Compound  Symmetry  Case  Functional  Result
ordered Ga0.5Al0.5Bi  R3m  -  SevenNet-l3i5 (machine-learned potential)  energy of formation 0.05 eV per atom
ZnPtMg2  P63/mmc  -  HSE  calculated band gap 0.00 eV
SnAg2GeTe4  Fmm2  -  SCAN+rVV10  density of states within about 0.2 eV of the Fermi level 0.088 states/eV per atom
Cs2KCuF6  Fm-3m  -1.6% biaxial strain in the (111) plane  AK13  largest spin moment on one atom 1.122 μB